Computed values

Crystal, Space group, Case, Functional, Remark, Result
neutral Si–N hydrolysis of Si(NH2)2(OH)-NH2 (Si3N4 cluster model) in water, -, "3 further explicit waters, in pure water, an alternative to the lowest path found, associative path", ωB97M-V/C-PCM//B3LYP-D4, this method missed its lab check; ωB97M-V's Si-N barriers are far below those from measured etch rates, Gibbs energy barrier at 25 °C (largest rise from the reactants or any minimum reached first) 71.8 kJ/mol
amorphous In-Zn oxide (In:Zn = 1:3), -, "O atom (bonded to 2 In and 2 Zn at 1.98 to 2.30 Å), defect-free, quenched sample 3", HSE06 on r2SCAN geometries, such values missed their lab check; a learned potential made the glass, quadrupole coupling C_Q of ¹⁷O -2.74 MHz
"amorphous mixed oxide of indium, gallium and zinc in the atomic proportions 1:2:1", -, "O atom (bonded to 2 In and 1 Zn; 2.55 Å from the defect) at interstitial H (charge -1; as a hydroxyl; nearest metals Zn at 2.5 Å, Zn at 2.5 Å, Zn at 2.5 Å, Ga at 3.2 Å and Ga at 3.2 Å)", r2SCAN meta-GGA, "such values missed their lab check; a learned potential made the glass; metals trap two of the electrons, and in HSE06 such forms are almost never as stable as charge +1; includes a lasting rearrangement of the glass", quadrupole coupling C_Q of ¹⁷O 5.64 MHz; field-gradient asymmetry η 0.21
amorphous InGaZnO4, -, "O atom (bonded to 3 In and 1 Ga; 2.55 Å from the defect) at interstitial H (charge +1; as a hydroxyl; nearest metals In at 2.4 Å, Zn at 2.5 Å, Zn at 2.6 Å, In at 2.6 Å and Ga at 2.7 Å)", r2SCAN meta-GGA, such values missed their lab check; a learned potential made the glass, quadrupole coupling C_Q of ¹⁷O 3.67 MHz; field-gradient asymmetry η 0.17
gaseous ZrH2Cl2, -, name: dichlorodihydridozirconium, ωB97M-V without VV10//ωB97X-D3(BJ), -, dipole moment 0.27 D
Si, -, "divacancy (V2), net spin 1 μB at charge -1 and 0 μB at charge -2", HISS, the spin is unsure; may be a broken-symmetry spin state; this method missed its lab check, transition level above valence band (-1/-2) 1.16 eV; transition level below conduction band (-1/-2) 0.26 eV
"monoclinic ZrO2, space group P21/c, with Ti substituted on 37.5% of the cation sublattice", -, "stress-free, one quasi-random Zr20Ti12O64 cell", r2SCAN+rVV10, -, mean Born effective charge of Ti 5.21 e; mean Born effective charge of Zr 5.44 e; mean Born effective charge of O -2.68 e
clean α-Al2O3(0001), -, "surface Al atom (bonded to 5 O; 1.5 Å below the adsorbate-free surface's top heavy atom) beside reacted SiMe3(OMe) (split into C3H9OSi (on Al and O) and CH3 (on Al)), coverage 0.73 per nm²", r2SCAN+rVV10, other products may be lower, shortest bond length Al-O 1.81 Å; longest bond length Al-O 1.88 Å
"aqueous conversion of [Zn(H3SiO4)2(H2O)3] (trigonal bipyramidal, singlet, ligand bound by 2 O, protonated at O ×6) to [Zn(H3SiO4)2(H2O)4] (octahedral, singlet, ligand bound by 2 O, protonated at O ×6)", -, "balanced by liquid water; ligand, in any protonation state: silicate", r2SCAN-D4/SMD//B3LYP-D4 with no outer waters, not checked against measurements, standard Gibbs energy change at 25 °C 4.0 kJ/mol
bixbyite In2O3, No. 206, "Hf-for-In substitution next to the O self-interstitial, charge +1, C1 symmetry, local vibrational mode: the 2nd highest of 2, an asymmetric Hf-O-In stretch", PBEsol at r2SCAN's lattice, "its lab check passed, but had no case like this; may lie within the host's longitudinal optical band", harmonic wavenumber 646 cm-1
N_O in amorphous In-Ga oxide (In:Ga = 3:1), -, "at an O site originally bonded to In at 2.14 Å, In at 2.19 Å, In at 2.28 Å", DD-PBE0, "a learned potential made the glass; not checked against measurements, and a related check on crystals missed; one site in one model", "reaction energy of filling the O vacancy (negative if favourable) (from ½N2, charge 0 when empty and -1 when filled, Fermi level at the conduction band minimum) 0.61 eV; reaction energy of filling the O vacancy (negative if favourable) (from ½N2, charge +2 when empty and -1 when filled, Fermi level at the conduction band minimum) 0.29 eV"
low quartz (SiO2), -, "P-for-Si substitution next to the O self-interstitial, charge 0, spin 1/2, about C2 symmetry, nucleus: Si with 4 O at 1.61 Å, 3.39 Å from the atom with the most spin", HSE06 hybrid DFT, -, net spin on the atom (in its Voronoi cell) 0.000 electrons
the aqueous cleavage of the Si-O bond of Si(NH2)2(OH)-OSiH3 (a cluster model of silicon oxynitride) by HF with H3O⁺, -, "3 further explicit waters, etchant at 1 mol/L, its parts already together, associative path", LC-ωPBE-D3(BJ)/SMD//B3LYP-D4, this method missed its lab check, "Gibbs energy of the reactant complex relative to the separated reactants (25 °C) -22.4 kJ/mol; Gibbs energy of the first transition state relative to the separated reactants (Si-F forms and 2 H transfers, 25 °C) -7.5 kJ/mol; Gibbs energy of the first intermediate relative to the separated reactants (adduct, 25 °C) -63.1 kJ/mol; Gibbs energy of the second transition state relative to the separated reactants (2 H transfers, 25 °C) -59.5 kJ/mol; Gibbs energy of the second intermediate relative to the separated reactants (adduct, 25 °C) -106.8 kJ/mol; Gibbs energy of the third transition state relative to the separated reactants (Si-O forms, 25 °C) -81.0 kJ/mol"
"vacancy-compensated Sr-doped Pca2₁ HfO2, Sr on 3.12% of cation sites and vacancies on 1.56% of O sites", -, "stress-free, one quasi-random Hf31SrO63 cell, single domain, axis 1 the long one and 3 along the polarization as counted from fluorite", HSE06 hybrid DFT, not checked against measurements, elastic constant C44 94 GPa; elastic constant C55 83 GPa; elastic constant C66 122 GPa
self-trapped holes (a peroxide at charge +2) in amorphous Ga-Zn oxide (Ga:Zn = 1:1), -, "on atoms within a few Å of an O site at the top of the valence band, originally bonded to Zn at 1.89 Å, Zn at 1.90 Å, Zn at 1.91 Å", HSE06 (relaxed in HSE06), "a learned potential made the glass; not checked against measurements, and a related check on crystals missed; one site in one model; a lower form of another sort isn't counted", transition level below conduction band (+2/+1) 2.37 eV; transition level below conduction band (+1/0) 2.49 eV; transition level above valence band (+2/+1) 0.50 eV; transition level above valence band (+1/0) 0.38 eV
amorphous indium zinc oxide with an atomic In:Zn ratio of 1:1, -, "In atom (bonded to 6 O; to 5 O without the defect; 3.20 Å from the defect) at interstitial H (charge -1; as H on metal; nearest metals Zn at 1.6 Å, In at 1.9 Å, Zn at 2.4 Å, Zn at 2.7 Å and In at 2.8 Å)", r2SCAN meta-GGA, "such values missed their lab check, which had only other elements; a learned potential made the glass; usually not the lowest form at this charge", quadrupole coupling C_Q of ¹¹⁵In -185 MHz; field-gradient asymmetry η 0.45
ZnCl2 precursor or reactant on an unpassivated β-Ga2O3(010) surface, -, "coverage 0.73 per nm², intact", HSE06-D3//r2SCAN+rVV10, "not checked against measurements; the surface is metastable, as it has a lower form; at best metastable, as a reacted form is lower in r2SCAN+rVV10", adsorption energy (negative if bound) -3.08 eV
gas-phase dissociative electron attachment e⁻ + Sb(NMe2)3 → Sb(NMe2)2⁻ + NMe2, -, -, PBE0-D3(BJ)//ωB97X-D3(BJ), not checked against measurements, thermochemical threshold energy at 0 K 1.18 eV
gaseous InBrI, -, name: bromoiodoindium, binary-encounter-Bethe (BEB) theory on Hartree-Fock orbitals with an ωB97M-V threshold, not checked against measurements, total electron-impact ionization cross section at 70 eV 13.0 Å²; total electron-impact ionization cross section at 100 eV 12.1 Å²; total electron-impact ionization cross section at 200 eV 9.18 Å²; total electron-impact ionization cross section at 500 eV 5.29 Å²; total electron-impact ionization cross section at 1000 eV 3.20 Å²
bare NiAl(110), -, "C atom (bonded to 3 H and C; one of 4 alike) of intact adsorbed SiH3(NiPr2), coverage 1.08 per nm²", r2SCAN ΔSCF on r2SCAN+rVV10 geometries, "not checked against measurements; partly dissociated, with a bond stretched by over 18%; the hole is probably overscreened in this small cell", "core-level C 1s binding-energy shift (relative to C bonded to 3 H and C in gaseous SiH3(NiPr2), after adding the adsorbate-free surface's work function) -0.93 eV; final-state (screening) part of the C 1s shift (relative to C bonded to 3 H and C in gaseous SiH3(NiPr2), after adding the adsorbate-free surface's work function) -1.75 eV"
aqueous-phase [Co(CHO2)(H2O)5]+, -, "octahedral, quartet, ligand bound by 1 carboxyl O; ligand, in any protonation state: formate", ωB97M-V/SMD//B3LYP-D4 with no outer waters, -, HOMO energy -10.114 eV; LUMO energy (may be a diffuse state) 0.494 eV; continuum solvation energy -356.3 kJ/mol; dipole moment (about the center of mass) 11.93 D
AuTlSb, No. 33, "r2SCAN structure, axes c < a < b", GGA-PBEsol, "without dispersion, so weakly bound layers or chains may lie too far apart", ballistic conductance per area (across the (001) plane) 0.110 ×10¹⁵ S/m²; ballistic conductance per area (across the (100) plane) 0.0973 ×10¹⁵ S/m²; ballistic conductance per area (across the (010) plane) 0.170 ×10¹⁵ S/m²; ballistic conductance per area (across the (110) plane) 0.118 ×10¹⁵ S/m²; ballistic conductance per area (across the (101) plane) 0.113 ×10¹⁵ S/m²; ballistic conductance per area (across the (011) plane) 0.128 ×10¹⁵ S/m²
amorphous In-Ga-Zn oxide (In:Ga:Zn = 3:2:1), -, "O atom (bonded to 3 Ga; 2.90 Å from the defect) at an O vacancy (charge +2; the missing O was bonded to 2 In and 1 Ga; nearest metals In at 2.0 Å, In at 2.4 Å, Ga at 2.6 Å, Ga at 3.0 Å and Ga at 3.4 Å)", r2SCAN meta-GGA, "not checked against measurements; a learned potential made the glass; without the cell's charged background, about 0.2 eV higher per unit of positive charge; with the core hole its sign may differ", initial-state O 1s binding-energy shift (relative to its element's mean in the defect-free film) 0.25 eV; initial-state O 1s binding-energy shift (relative to the same atom without the defect) 0.05 eV
ordered Hf0.5Zr0.5O2, No. 7, "H interstitial defect next to a H interstitial defect, an ordered alloy, in its lowest form at each charge", HSE06 hybrid DFT, not checked against measurements, "change in formation energy at a hydrostatic volume change of -1.5% (charge -2, Fermi level at the valence band top) 116 meV; change in formation energy at a hydrostatic volume change of +1.5% (charge -2, Fermi level at the valence band top) -108 meV; change in formation energy at -2% biaxial strain in the (001) plane (charge -2, Fermi level at the valence band top) -21 meV; change in formation energy at +2% biaxial strain in the (001) plane (charge -2, Fermi level at the valence band top) -60 meV; change in formation energy at -1% strain under uniaxial stress along [100] (charge -2, Fermi level at the valence band top) -88 meV; change in formation energy at +1% strain under uniaxial stress along [100] (charge -2, Fermi level at the valence band top) 76 meV"